Q: What does rev-vdW-DF2 give for TiPtSe2Te2 (P-3m1)?
A: The enthalpy of formation is -0.5 eV/atom.